Computed values

Calculations on GaS [P63/mmc] (β-GaS-type structure, in tension along [0001], other stresses relaxed) with r2SCAN+rVV10 yield a length of the most stretched Ga–Ga bond at 0% tensile strain of 2.437 angstrom, a length of the most stretched Ga–Ga bond at 1% tensile strain of 2.442 angstrom, a length of the most stretched Ga–Ga bond at 1.75% tensile strain of 2.443 angstrom, a length of the most stretched Ga–Ga bond at 2.5% tensile strain of 2.441 angstrom and a length of the most stretched Ga–Ga bond at 3.8% tensile strain of 2.447 angstrom.